Simulation summary

With TASK, we obtain for V_O defect in the interface region of a-Al2O3 on a-InGa3Zn2O8 (3.9 Å into the amorphous InGa3Zn2O8 from interface 2, at a site bonded to 2 Ga + 1 Zn) (remark: one site in one model; shallow levels aren't counted; a lower structure may be missing) a lowest-formation-energy charge state with the Fermi level at the valence band edge of amorphous InGa3Zn2O8 of 2 e and a stable charge state at the CBM of amorphous InGa3Zn2O8 of 0.00 e.